Calculated properties

O vacancy with added 2 H near the interface of SiO2 on the polar faces of 4H-SiC, in a-SiO₂ 3.1 Å from interface 1, the Si-face 4H-SiC(0001)/a-SiO₂ interface / DFT (r2SCAN) (remark: one site in one model; one charge is only metastable; the passivant doesn't stay bonded at the defect; the same calculation in HSE06 missed its lab check) / trap energy ET − EV for the +4/+3 transition, with EV of 4H-SiC: -0.29 eV / trap energy ET − EV for the +4/+2 transition, with EV of 4H-SiC: -1.68 eV / trap energy ET − EV for the +3/+2 transition, with EV of 4H-SiC: -3.06 eV